DFT results

At the r2SCAN+SOC level, holes in TlBa₂O₇H₇ (C2/c) (remark: The holes are so heavy that they may hop rather than move in bands, which the calculation assumes) shows a Seebeck coefficient at 900 K (doping 1e+18 per cm³) of 791 μV/K, a Seebeck coefficient at 900 K (doping 1e+19 per cm³) of 593 μV/K, a Seebeck coefficient at 900 K (doping 1e+20 per cm³) of 394 μV/K and a Seebeck coefficient at 900 K (doping 1e+21 per cm³) of 194 μV/K.
At the DFT (r2SCAN) level, MoErO₄F (P2₁/c) shows a mean phonon frequency (Er) of 133 cm-1, a mean phonon frequency (Mo) of 300 cm-1, a mean phonon frequency (O) of 452 cm-1 and a mean phonon frequency (F) of 292 cm-1.
According to DFT (r2SCAN), V₂ZrCaO₈ (I4̄m2) has an isochoric specific heat at 298 K of 0.607 J/(g K).
At the DFT (r2SCAN) level, Zn2(AsO4)(OH) (P-1) (at 300 K) shows a frequency below which heat is carried (50%) of 47 cm-1 and a frequency below which heat is carried (90%) of 139 cm-1.
According to DFT (r2SCAN), CuBS₂ (I4̄2d) has a percent change of axes for 1 percent of volume (a) of 0.33 and a percent change of axes for 1 percent of volume (c) of 0.33.
At the r2SCAN+SOC level, Bi₂Ca₂Ba₂Se (I4/mmm) (remark: The undoped crystal's own electrons and holes change the coefficient by 10 μV/K or more up to 10¹⁸ per cm³ at 600 K and up to 10¹⁹ at 900 K, and the second set's often at heavier doping and lower temperature too. Those values hang on the gap, and on giving electrons and holes the same relaxation time. r2SCAN usually makes a gap too narrow. HSE06 gives these bands a gap of 0.45 eV) shows a undoped carriers of each sign (300 K) of 9.7e+15 per cm³, a undoped carriers of each sign (600 K) of 8.8e+17 per cm³ and a undoped carriers of each sign (900 K) of 5.6e+18 per cm³.
According to HSE06+SOC, InHgCuTe₃ (Cm) has a undoped Seebeck coefficient (third, 300 K) of -518 μV/K, a undoped Seebeck coefficient (third, 600 K) of -259 μV/K and a undoped Seebeck coefficient (third, 900 K) of -179 μV/K.
At the DFT (r2SCAN) level, RhMgCuO₄ (Imma) (at T = 600 K) shows a median free path (heat carriers) of 52 nm, a median speed (heat carriers) of 3.6 km/s and a median lifetime (heat carriers) of 13 ps.
At the DFT (r2SCAN) level, GaInO₃ (R3̄) (at T = 300 K) shows a lattice thermal conductivity (a) of 11 W/(m K), a lattice thermal conductivity (b) of 11 W/(m K) and a lattice thermal conductivity (c) of 12 W/(m K).
At the r2SCAN+rVV10 level, InLaTe₂ (Amm2) (remark: without LO-TO splitting) shows a highest zone-center phonon of 164 cm⁻¹.
At the DFT (r2SCAN) level, PbFCl-type PrOCl (P4/nmm) (at 300 K) shows a frequency below which heat is carried (50%) of 84 cm-1 and a frequency below which heat is carried (90%) of 393 cm-1.
According to r2SCAN+SOC, electrons in Ba₆TeSe₂S₃ (C2/m) has a Seebeck coefficient at 900 K (doping 1e+18 per cm³) of -641 μV/K, a Seebeck coefficient at 900 K (doping 1e+19 per cm³) of -443 μV/K, a Seebeck coefficient at 900 K (doping 1e+20 per cm³) of -250 μV/K and a Seebeck coefficient at 900 K (doping 1e+21 per cm³) of -87 μV/K.
According to DFT (r2SCAN), Ca₇H₁₂Cl₂ (P6̄) has a rms displacement along one axis at 298 K (Ca) of 0.090 Å, a rms displacement along one axis at 298 K (H) of 0.154 Å and a rms displacement along one axis at 298 K (Cl) of 0.099 Å.
According to DFT (r2SCAN), LuTa3O9 (Pnma) has a rms displacement along one axis at 298 K (Lu) of 0.067 Å, a rms displacement along one axis at 298 K (Ta) of 0.054 Å and a rms displacement along one axis at 298 K (O) of 0.074 Å.
According to DFT (r2SCAN), Rb4ThO4 (C2/m) (at 300 K) has a lattice thermal conductivity of 2.5 W/(m K), an isotopically pure lattice thermal conductivity of 2.5 W/(m K), a lattice thermal conductivity in 100 nm grains of 1.9 W/(m K), a lattice thermal diffusivity of 1.5 mm²/s, an isochoric heat capacity of 1.65 MJ/(m³ K) and a heat capacity weighted anharmonic linewidth percent of frequency of 3.6.
According to r2SCAN+U, RhFeZnO₄ (Imma) has a rms displacement at 298 K (Zn, a) of 0.075 Å, a rms displacement at 298 K (Zn, b) of 0.073 Å, a rms displacement at 298 K (Zn, c) of 0.076 Å, a rms displacement at 298 K (Fe, a) of 0.065 Å, a rms displacement at 298 K (Fe, b) of 0.076 Å and a rms displacement at 298 K (Fe, c) of 0.073 Å.